First-principles data

Compound & Symmetry & System & Functional & Minimum F-B distance [angstrom] & off-center displacement of F from the vacancy at the nearest ideal Ti site [angstrom] \\
\hline
TiB2 & P6/mmm & bound F–vacancy pair, with the vacancy on the Ti site,, F coordinated by 1 B & r²SCAN & 1.56 & 1.17 \\